Computed values

Task: estimate the DFT-r2SCAN result for Zr4CoPd (P4/mcc).
Answer: Zr–Co nearest-neighbor distance 2.69 angstrom and first-neighbor distance r(Pd–Pd) 2.73 angstrom